Within HSE12, the (11$\bar{2}$0) facet of BaZnOS (#156) (4.0 Å film) is found to have an ionization potential of 5.22 eV.

A (100)-oriented film of Sr$_2$NiO$_3$Cl (about 8 Å thick, with Mn for the outermost Ni) was studied in PBEsol, where its ionization potential equals 3.91 eV.